Calculated properties

crystal; space group; system; method; result
Co₂Ga₃; No. 164; -; r2SCAN; "lattice constant a 3.988 Å; lattice constant c 4.843 Å; density 8.139 g/cm³; mean distance to the nearest neighbour 2.407 Å"
Ca₄Co₃Ir₃Pb₂; No. 166; +2% biaxial strain parallel to (0001); r2SCAN; "lattice constant a 5.601 Å; lattice constant c 26.75 Å; density 9.102 g/cm³; mean distance to the nearest neighbour 2.854 Å; shortest distance from Ca to its first shell of neighbours 3.016 Å; longest distance from Ca to its first shell of neighbours 3.588 Å"